formula & case & method & remark & result \\
\hline
bilayer of WSSe (S-W-Se from the bottom) on WSSe (Se-W-S from the bottom) sliding from AbA BcB to AbA CaC stacking & biaxially strained by -2%, stacking written from the bottom layer up, anion sites capitalized & r2SCAN+rVV10 & this method missed its lab check & width of a shear domain wall (Frenkel-Kontorova model) 4.69 nm \\
baddeleyite-type hafnium oxide & Cu–Ca complex (Cu_i–Ca_Hf), charge +2, spin 1/2, about C1 symmetry, nucleus: Cu with 4 O at 1.80 to 1.83 Å, 1 Ca at 2.56 Å and 1 Hf at 2.60 Å, part of the defect, 3.86 Å from the atom with the most spin & hybrid DFT (HSE06) & transition-metal guests' couplings missed their lab check & principal ⁶³Cu hyperfine value (smallest in size) -1.69 MHz; principal ⁶³Cu hyperfine value (middle in size) -2.38 MHz; principal ⁶³Cu hyperfine value (largest in size) -2.73 MHz; core-polarization part of the isotropic ⁶³Cu hyperfine coupling 0.39 MHz \\
a-In–Ga–Zn–O with cation ratio In:Ga:Zn = 1:3:6 & O atom (neighbours Zn at 1.98 Å (which has 4 O), Zn at 2.03 Å (5 O), Zn at 2.05 Å (4 O), In at 2.18 Å (5 O)), sample 8, generated by quenching, no defect introduced, smeared by 1 eV, energy axis anchored to the peak position measured for ZnO & r2SCAN with half a core hole & such values missed their lab check; a learned potential made the glass & onset of the O K-edge absorption (where the cross-section reaches 0.25 Mb) 531.61 eV; centroid of the O K-edge absorption (over 528 to 548 eV) 538.61 eV; peak energy of the O K-edge absorption (1st of 3 peaks) 535.0 eV; peak energy of the O K-edge absorption (2nd of 3 peaks) 538.9 eV; peak energy of the O K-edge absorption (3rd of 3 peaks) 547.2 eV \\
4H-silicon carbide & missing Si atom paired with a vanadium substitutional on Si, 4H polytype, charge -2, spin 1/2, on the hexagonal site of Si and the quasi-cubic site of Si, about C1 symmetry, nucleus: Si with 4 C at 1.82 to 1.91 Å, 1.82 Å from the atom with the most spin & DD-PBE0 on HSE06 geometries & the ground state is unsure & net spin on the atom (in its Voronoi cell) 0.007 electrons \\